ludwigite Ni2MnO2(BO3); r2SCAN+U shifted to the HSE06 gap; calculated onset above band gap 0.03 eV; onset of direct absorption at 10 per μm 4.00 eV; direct absorption at 589 nm 0.00 per μm; efficiency of an ideal solar cell 0.5 μm thick by direct absorption 7.4 %
TlBr5 (Cm); r2SCAN+rVV10 shifted to the HSE06 gap; calculated onset above band gap 0.32 eV; onset of direct absorption at 10 per μm 3.37 eV; direct absorption at 589 nm 0.00 per μm; efficiency of an ideal solar cell 0.5 μm thick by direct absorption 5.5 %
Ag2CuCl2F (Cmc21); r2SCAN+rVV10 shifted to the HSE06 gap; calculated onset above band gap 0.44 eV; onset of direct absorption at 10 per μm 2.88 eV; direct absorption at 589 nm 0.018 per μm; efficiency of an ideal solar cell 0.5 μm thick by direct absorption 12.1 %
RbSnSb (R3m); r2SCAN+rVV10 shifted to the HSE06 gap; calculated onset above band gap 0.53 eV; onset of direct absorption at 10 per μm 1.91 eV; direct absorption at 589 nm 20 per μm; efficiency of an ideal solar cell 0.5 μm thick by direct absorption 20.5 %